Computed values

Task: estimate the HSE06 result for a H interstitial defect paired with a substitutional As impurity at the Si site in 4H-SiC (in its lowest form at each charge) (remark: the pair may not be bound; not checked against measurements).
Answer: lowest principal value of the elastic dipole (positive if it expands the crystal) (charge +2, Fermi level at the valence band top) 0.8 eV, middle principal value of the elastic dipole (positive if it expands the crystal) (charge +2, Fermi level at the valence band top) 5.7 eV and highest principal value of the elastic dipole (positive if it expands the crystal) (charge +2, Fermi level at the valence band top) 11.5 eV

Task: estimate the DD-r²SCAN result for a N interstitial defect paired with a substitutional F impurity at the O site in monoclinic HfO$_2$ (in its lowest form at each charge) (remark: the pair may not be bound; not checked against measurements).
Answer: lowest principal value of the elastic dipole (positive if it expands the crystal) (charge +2, Fermi level at the valence band top) -3.6 eV, middle principal value of the elastic dipole (positive if it expands the crystal) (charge +2, Fermi level at the valence band top) 8.0 eV and highest principal value of the elastic dipole (positive if it expands the crystal) (charge +2, Fermi level at the valence band top) 13.1 eV

Task: estimate the r2SCAN result for a substitutional Ga dopant paired with a substitutional Al dopant in diamond cubic Si (Fd$\bar{3}$m, No. 227) (in its lowest form at each charge) (remark: the pair may not be bound).
Answer: lowest principal value of the elastic dipole (positive if it expands the crystal) (charge -2, Fermi level at the valence band top) 4.5 eV, middle principal value of the elastic dipole (positive if it expands the crystal) (charge -2, Fermi level at the valence band top) 4.8 eV and highest principal value of the elastic dipole (positive if it expands the crystal) (charge -2, Fermi level at the valence band top) 4.8 eV

Task: estimate the HSE06 result for interstitial N paired with a substitutional Ge impurity at the Al site in wurtzite AlN (P6$_3$mc, No. 186) (in its lowest form at each charge) (remark: not checked against measurements).
Answer: lowest principal value of the elastic dipole (positive if it expands the crystal) (charge +1, Fermi level at the valence band top) 10.3 eV, middle principal value of the elastic dipole (positive if it expands the crystal) (charge +1, Fermi level at the valence band top) 13.0 eV and highest principal value of the elastic dipole (positive if it expands the crystal) (charge +1, Fermi level at the valence band top) 23.3 eV

Q: What does r2SCAN give for interstitial P in wurtzite GaN (P63mc) (in the lowest form on its migration path) (remark: not checked against measurements)?
A: The lowest principal value of the elastic dipole (positive if it expands the crystal) (charge +3, Fermi level at the valence band top) is 21.9 eV, the middle principal value of the elastic dipole (positive if it expands the crystal) (charge +3, Fermi level at the valence band top) is 21.9 eV and the highest principal value of the elastic dipole (positive if it expands the crystal) (charge +3, Fermi level at the valence band top) is 28.9 eV.

Task: estimate the DD-r²SCAN result for W on Hf's site next to interstitial O in HfZrO4 (Pc) (an ordered alloy, in its lowest form at each charge) (remark: not checked against measurements).
Answer: lowest principal value of the elastic dipole (positive if it expands the crystal) (charge +2, Fermi level at the valence band top) -9.9 eV, middle principal value of the elastic dipole (positive if it expands the crystal) (charge +2, Fermi level at the valence band top) 6.8 eV and highest principal value of the elastic dipole (positive if it expands the crystal) (charge +2, Fermi level at the valence band top) 8.7 eV

Task: estimate the PBEsol result for Al on B's site next to a vacancy of B in BN (F-43m) (in the lowest form on its migration path) (remark: a rival form or path lies close; not checked against measurements).
Answer: lowest principal value of the elastic dipole (positive if it expands the crystal) (charge -3, Fermi level at the valence band top) 19.4 eV, middle principal value of the elastic dipole (positive if it expands the crystal) (charge -3, Fermi level at the valence band top) 29.9 eV and highest principal value of the elastic dipole (positive if it expands the crystal) (charge -3, Fermi level at the valence band top) 34.0 eV

Q: What does DD-r²SCAN give for an Al vacancy paired with a substitutional Si impurity at the Al site in α-Al$_2$O$_3$ (R$\bar{3}$c, No. 167) (in its lowest form at each charge) (remark: the supercell may bias an open shell's anisotropy; not checked against measurements)?
A: The lowest principal value of the elastic dipole (positive if it expands the crystal) (charge 0) is -4.3 eV, the middle principal value of the elastic dipole (positive if it expands the crystal) (charge 0) is -1.8 eV and the highest principal value of the elastic dipole (positive if it expands the crystal) (charge 0) is 4.5 eV.

Task: estimate the HSE06 result for a H interstitial defect in beta-Si$_3$N$_4$ (P6$_3$/m, No. 176) (in the lowest form on its migration path) (remark: not checked against measurements).
Answer: lowest principal value of the elastic dipole (positive if it expands the crystal) (charge +1, Fermi level at the valence band top) 1.6 eV, middle principal value of the elastic dipole (positive if it expands the crystal) (charge +1, Fermi level at the valence band top) 4.0 eV and highest principal value of the elastic dipole (positive if it expands the crystal) (charge +1, Fermi level at the valence band top) 4.0 eV

Task: estimate the r2SCAN result for a H interstitial defect paired with an O vacancy in monoclinic ZrO$_2$ (P2$_1$/c, No. 14) (in its lowest form at each charge) (remark: not checked against measurements).
Answer: lowest principal value of the elastic dipole (positive if it expands the crystal) (charge -1, Fermi level at the valence band top) -4.1 eV, middle principal value of the elastic dipole (positive if it expands the crystal) (charge -1, Fermi level at the valence band top) -0.5 eV and highest principal value of the elastic dipole (positive if it expands the crystal) (charge -1, Fermi level at the valence band top) 7.3 eV

Q: What does DD-r²SCAN give for a substitutional Os impurity at the Ga site in InGaZnO$_4$ (P2/m, No. 10) (with its cations ordered, in its lowest form at each charge) (remark: the supercell may bias an open shell's anisotropy; not checked against measurements)?
A: The lowest principal value of the elastic dipole (positive if it expands the crystal) (charge +2, Fermi level at the valence band top) is 6.7 eV, the middle principal value of the elastic dipole (positive if it expands the crystal) (charge +2, Fermi level at the valence band top) is 8.6 eV and the highest principal value of the elastic dipole (positive if it expands the crystal) (charge +2, Fermi level at the valence band top) is 15.9 eV.

Q: What does DD-r²SCAN give for a substitutional Au impurity at the Mg site in MgO (Fm$\bar{3}$m, No. 225) (in its lowest form at each charge) (remark: the supercell may bias an open shell's anisotropy; not checked against measurements)?
A: The lowest principal value of the elastic dipole (positive if it expands the crystal) (charge 0) is 7.7 eV, the middle principal value of the elastic dipole (positive if it expands the crystal) (charge 0) is 7.7 eV and the highest principal value of the elastic dipole (positive if it expands the crystal) (charge 0) is 18.6 eV.